Computed values

SrCaCu2P2 (P-3m1), (11-20) surface, 4.0 Å film; r²SCAN+rVV10; surface energy 1.20 J/m²